Calculated properties

| compound | theory | bond length r(Mg–C) (reactant 1, reacting bond) [angstrom] | Mayer's bond order for the reacting magnesium-carbon bond in the first-listed reactant | Mg Hirshfeld charge (first reactant) [e] | bond distance d(Al–C) (reactant 2, reacting bond) [angstrom] | BO_Mayer(Al–C) of the reacting bond in reactant 2 | Al Hirshfeld charge (reactant 2) [e] |
|---|---|---|---|---|---|---|---|
| the gas-phase ligand exchange MgCp2 + Al(CH3)3 → Mg(CH3)Cp + Al(CH3)2Cp | ωB97X-D3(BJ) | 2.32 | 1.33 | 0.49 | 1.96 | 1.05 | 0.59 |